Computed values

compound & space group & system & theory & result \\
\hline
(110)-oriented Cs1 Ge3 Hf3 O16 Rb2 Ta1 surface & Cmc21, orthorhombic & - & DFT (r2SCAN) & γ_surf 0.65 J/m2 \\
O2 Se1 & P21, monoclinic & - & r2SCAN+rVV10 & incompressibility 23 GPa \\
La1 O12 Ta3 Y2 & C2/c, monoclinic & - & DFT (r2SCAN) & shear elastic modulus 67 GPa; Young's modulus E 176 GPa \\
(100)-oriented Cs1 Nb1 O13 Ti3 Zr2 surface & P-1, triclinic & - & DFT (r2SCAN) & ionization potential 6.13 eV \\
Cu1 O4 Rh1 Ru1 & Imma, orthorhombic & - & DFT (r2SCAN) & density ρ 7.14 g/cm³; formation energy ΔE_cp relative to the most competing phases 91 meV per atom; atomisation energy per atom 4.74 eV per atom; DOS at the Fermi level 0.49 per eV per atom \\
Ni2GaGe & Fm-3m & - & DFT (r2SCAN) & E_form -0.17 eV per atom \\
La1 Pt1 Rh3 Sb1 Te3 Y3 & R3m, rhombohedral & temperature: 600, bands: hse06, carriers: holes, doping: 19 & strained cells' stresses (r2SCAN+rVV10) & longitudinal elastic stiffness given to AMSET 163 GPa \\
Ca4 Mg1 Ni1 & F-43m, cubic & - & DFT (r2SCAN) & intermediate-to-maximum principal plasma frequency ratio 1; flat-surface solar absorptance 29 %; light transmittance τ_v of a layer of thickness 10 nm under daylight illumination 44 %; −ε_1/ε_2 at 633 nm 1.23; reflectance R at λ = 633 nm 73 %; polarization contrast in reflectance at 633 nm 0 points \\
As4 Ba2 Ga1 Mn3 & C222, orthorhombic & - & DFT (r2SCAN) & incompressibility 47 GPa \\
Be2 Ge1 N4 Si1 & Pmn21, orthorhombic & temperature: 300, grain: 20, mass of: Si, mass: 72.6 & Boltzmann equation in r2SCAN, with Si's mass set to 72.6 & orientation-averaged phonon thermal conductivity at 300 K from the Boltzmann transport equation using r²SCAN and a modified mass for one element 89.83 W/m·K; largest principal value of the r2SCAN BTE lattice thermal conductivity tensor at 300 K with the mass of one element artificially altered 122.13 W/m·K; r2SCAN BTE phonon thermal conductivity κ_ph in the direction of poorest heat conduction at 300 K, with one element assigned a different mass 69.21 W/m·K; ratio of maximum to minimum directional lattice thermal conductivity at 300 K from the Boltzmann transport equation with r2SCAN and an altered atomic mass for one element 1.76; mean phonon thermal conductivity of the isotopically pure crystal at 300 K from the Boltzmann transport equation in r2SCAN, with the mass of one element altered 106.73 W/m·K; average phonon linewidth-to-frequency ratio at 300 K from the r2SCAN Boltzmann transport equation with the mass of one element modified 0.23 % \\
Be2 Ca1 Ge2 & P4/nmm, tetragonal & - & DFT (r2SCAN) & incompressibility 79 GPa \\
(111)-oriented Er1 Ru4 Zr3 surface & Im-3m, cubic & - & r2SCAN+U & γ_surf 2.46 J/m2 \\
Nb8 O7 Re4 V2 & P4/mmm, tetragonal & - & r2SCAN, with independent particles & thin-film extinction coefficient (k) at λ = 365 nm 2.57; film refractive index at 365 nm 2.96 \\
Be4 Ni3 Si2 & R3m, rhombohedral & - & DFT (PBEsol) & density ρ 5.00 g/cm³; formation energy ΔE_cp relative to the most competing phases 45 meV per atom; DOS at the Fermi level 0.25 per eV per atom \\
Ge1 Mn1 O6 Sn1 & P-31c, trigonal & - & Boltzmann equation in r2SCAN+U & off-diagonal share of the phonon thermal conductivity at 300 K in an r2SCAN+U BTE calculation 1.47 %; mean relative phonon linewidth at 300 K (BTE, r2SCAN+U) 0.72 % \\
Co1 Pt1 Si1 & F-43m, cubic & - & DFT (r2SCAN) & E_form -0.49 eV per atom \\
Ba3 O13 Si2 Sn3 & P-62m, hexagonal & - & r2SCAN, without spin-orbit coupling, over all directions & electron band mass 0.38 m₀ \\
As1 Ga1 Ge8 & Imm2, orthorhombic & - & DFT (r2SCAN) & incompressibility 70 GPa \\
Au1 Sn2 & P-3m1, trigonal & - & r2SCAN+rVV10 & magnetic moment per atom 0.00 μ_B/atom \\
YMo2SbO9 & C2/c & - & DFT (r2SCAN) & E_form -2.39 eV per atom \\
Fe3 Ni1 & R-3m, rhombohedral & - & DFT (r2SCAN) & atomic volume 11.5 A^3/atom \\
Ge3 Se6 Te2 & Cccm, orthorhombic & - & r2SCAN+rVV10 & polarization contrast in reflectance at 555 nm 14 points \\
C2 Hf1 Ta1 & I41/amd, tetragonal & - & DFT (r2SCAN) & majority-minus-minority spin polarisation of the current 0.00 %; smallest principal plasma frequency 5.04 eV; largest principal plasma frequency 6.52 eV; ρλ 11.0 10⁻¹⁶ Ω m²; best-axis ρλ product 9.9 10⁻¹⁶ Ω m²; ρ × λ (worst-case axis) 14.2 10⁻¹⁶ Ω m² \\
Be1 Li1 Sb1 & P63mc, hexagonal & - & r2SCAN+rVV10 & E_form -0.33 eV per atom \\